crystal	space group	measured	method	result
NbMo₂Re intermetallic	Immm	-	r2SCAN	density ρ 12.27 g/cm3; energy relative to the most stable decomposition products 52 meV atom⁻¹; cohesive energy of the solid 6.44 eV per atom; density of states at the Fermi level 0.51 per eV per atom
Sc4Au3Al	R-3m	-	r2SCAN+rVV10	density ρ 8.61 g/cm3; cohesive energy of the solid 4.76 eV per atom; density of states at the Fermi level 0.55 per eV per atom
La3PdCu3	Cmcm	-	r2SCAN	density ρ 7.61 g/cm3; energy relative to the most stable decomposition products 51 meV atom⁻¹; cohesive energy of the solid 4.26 eV per atom; density of states at the Fermi level 0.71 per eV per atom
lanthanum gallium aluminum oxide La₈GaAl₇O₂₄	R-3	-	HSE06	density ρ 6.65 g/cm3; energy relative to the most stable decomposition products 5 meV atom⁻¹
HfGa intermetallic	Fm-3m	-	r2SCAN	density ρ 10.32 g/cm3; cohesive energy of the solid 4.79 eV per atom; density of states at the Fermi level 0.626 per eV per atom
molybdenum nickel phosphide MoNiP	P-62m	density = 8.26 g/cm³ (ordered Fe2P (C22) type, measured density)	r2SCAN	density ρ 8.47 g/cm3; energy relative to the most stable decomposition products -43 meV atom⁻¹; cohesive energy of the solid 5.14 eV per atom; density of states at the Fermi level 0.79 per eV per atom
AuPb	P63/mmc	-	r2SCAN	density ρ 13.12 g/cm3; energy relative to the most stable decomposition products -25 meV atom⁻¹; density of states at the Fermi level 0.34 per eV per atom
cesium iron arsenide CsFeAs	P4/nmm	-	r2SCAN+rVV10	density ρ 4.29 g/cm3; energy relative to the most stable decomposition products 66 meV atom⁻¹; cohesive energy of the solid 3.28 eV per atom; density of states at the Fermi level 0.42 per eV per atom
AlGeP	P3m1	-	r2SCAN+rVV10	density ρ 3.40 g/cm3; energy relative to the most stable decomposition products 63 meV atom⁻¹; cohesive energy of the solid 4.21 eV per atom
magnesium hafnium nitride MgHf₃N₄	Pm-3m	-	r2SCAN	density ρ 11.36 g/cm3; energy relative to the most stable decomposition products -18 meV atom⁻¹; cohesive energy of the solid 6.87 eV per atom; density of states at the Fermi level 0.14 per eV per atom
Dy₂Cd₃ intermetallic	Cmcm	-	r2SCAN	density ρ 8.79 g/cm3; energy relative to the most stable decomposition products 34 meV atom⁻¹; density of states at the Fermi level 0.70 per eV per atom
calcium bismuth scandium oxide Ca₂BiScO₆	P2₁/c	-	r2SCAN+rVV10	density ρ 5.61 g/cm3; energy relative to the most stable decomposition products -29 meV atom⁻¹; cohesive energy of the solid 5.58 eV per atom